{"formula": "conversion of adsorbed AlH(CH₃)₂ and adsorbed RhCl₃ into adsorbed AlH(CH₃)₂Cl and adsorbed RhCl₂ on Al/Rh-terminated RhAl(110)", "xc": "rev-vdW-DF2", "remark": "the saddle is only one stage's, and another may be higher; DFT didn't follow the whole path", "d_TS(Rh-Cl), breaking bond [angstrom]": 2.38, "forming Al-Cl bond distance at the TS [angstrom]": 3.32, "transition-state imaginary-mode wavenumber with immobile slab atoms, sign dropped [cm⁻¹]": 62, "q_Bader(ads) at the TS [e]": -1.35, "ZPE difference between transition state and initial state [eV]": 0.02}